{"compound": "aqueous cleavage of the Si-O bond of Si(C2H5)(OH)2-OSiH3 (a cluster model of a low-k film or a silane's monolayer) by F⁻", "system": "plus 3 explicit H2O, etchant conc. 1 M, proceeding associatively", "method": "PBE0-D3(BJ)/SMD//B3LYP-D4", "remark": "this method missed its lab check", "Gibbs energy barrier at 25 °C (largest rise from the reactants or any minimum reached first) [kJ/mol]": 72.3, "log10 of the Eyring rate per bond in s⁻¹ (25 °C, 1 mol/L of etchant)": 0.1}
{"compound": "wet-etch reaction in which H3PO4 in water breaks the Si-Si bond of silicon modeled as a SiH(SiH3)2-SiH3 cluster", "system": "microsolvated by 3 additional H2O, c(etchant) = 1 mol/L, direct path without an adduct", "method": "PBE0-D3(BJ)/SMD//B3LYP-D4", "remark": "this method missed its lab check", "Gibbs energy barrier at 25 °C (largest rise from the reactants or any minimum reached first) [kJ/mol]": 146.9, "log10 of the Eyring rate per bond in s⁻¹ (25 °C, 1 mol/L of etchant)": -12.9}
{"compound": "the aqueous cleavage of the Si-Si bond of Si(OH)F-Si on an edge of a ten-atom cage cut from silicon and capped with H, as on a (100) face (a cluster model of silicon) by water", "system": "3 further explicit waters, in pure water, direct path with no adduct", "method": "ωB97M-V/SMD//B3LYP-D4", "remark": "this method missed its lab check", "Gibbs energy barrier at 25 °C (largest rise from the reactants or any minimum reached first) [kJ/mol]": 73.6, "log10 of the Eyring rate per bond in s⁻¹ (25 °C, in pure water)": -0.1}
{"compound": "scission of the Si-N bond of Si(NH2)3-N(SiH3)2 (a Si3N4 model cluster) by NH2O⁻ in aqueous solution", "system": "plus 3 explicit H2O, etchant conc. 1 M, proceeding associatively", "method": "ωB97M-V/SMD//B3LYP-D4", "remark": "this method missed its lab check; ωB97M-V's Si-N barriers are far below those from measured etch rates", "Gibbs energy barrier at 25 °C (largest rise from the reactants or any minimum reached first) [kJ/mol]": 91.0, "log10 of the Eyring rate per bond in s⁻¹ (25 °C, 1 mol/L of etchant)": -3.1, "log10 of the second-order Eyring rate constant per bond in L mol⁻¹ s⁻¹ (25 °C, dilute limit)": -3.1}
{"compound": "neutral Si–N hydrolysis of Si(OH)3-NHSi(OH)3 (Si3N4 cluster model) in water", "system": "extra explicit H2O: 3, medium: pure water, mechanism: associative", "method": "PBE0-D3(BJ)/SMD//B3LYP-D4", "remark": "this method missed its lab check; ωB97M-V's Si-N barriers are far below those from measured etch rates", "Gibbs energy barrier at 25 °C (largest rise from the reactants or any minimum reached first) [kJ/mol]": 63.9, "log10 of the Eyring rate per bond in s⁻¹ (25 °C, in pure water)": 1.6}
{"compound": "aqueous cleavage of the Si-O bond of Si(OH)F2-OSiH3 (a cluster model of SiO2) by water (helped by acetic acid)", "system": "plus 3 explicit H2O, etchant conc. 1 M, proceeding associatively", "method": "ωB97M-V/SMD//B3LYP-D4", "remark": "this method missed its lab check", "Gibbs energy barrier at 25 °C (largest rise from the reactants or any minimum reached first) [kJ/mol]": 39.6, "log10 of the Eyring rate per bond in s⁻¹ (25 °C, 1 mol/L of etchant)": 5.8, "log10 of the second-order Eyring rate constant per bond in L mol⁻¹ s⁻¹ (25 °C, dilute limit)": 5.8}
{"compound": "rupture of the B–O linkage in [B(OH)3-OSiH3]⁻, a molecular cluster model of borosilicate glass, on reaction with HF2⁻ under aqueous conditions", "system": "1 M etchant, +3 explicit H2O, dissociative route", "method": "DLPNO-CCSD(T)/CBS//B3LYP-D4 plus ωB97M-V/SMD solvation", "remark": "this method missed its lab check; continuum solvation is poor at so high a charge", "Gibbs energy barrier at 25 °C (largest rise from the reactants or any minimum reached first) [kJ/mol]": 49.9, "log10 of the Eyring rate per bond in s⁻¹ (25 °C, 1 mol/L of etchant)": 4.1}
{"compound": "Ge–Si oxidation by H2O2(aq) in SiGe modeled as the Ge(GeH3)(SiH3)(OH)-SiH3 cluster", "system": "3 extra explicit H2O, [etchant] = 1 M, multistep oxidation, not the lowest path found", "method": "PBE0-D3(BJ)/SMD//B3LYP-D4", "remark": "this method missed its lab check; rough, as a constrained structure stands in for a saddle; ωB97M-V's barriers for Ge and SiGe are far above those from measured etch rates", "Gibbs energy barrier at 25 °C (largest rise from the reactants or any minimum reached first) [kJ/mol]": 83.9}